Computed values

[r²SCAN] Ge5 Ni6 Y3 (Immm): shear modulus = 61 GPa, Young modulus = 159 GPa
[r²SCAN] Fe6GeSi (P4/mmm): theoretical density = 7.77 g cm⁻³, energy above the convex hull of competing phases = 37 meV/atom, cohesive energy per atom = 4.68 eV per atom, electronic density of states at the Fermi level N(EF) = 0.66 per eV per atom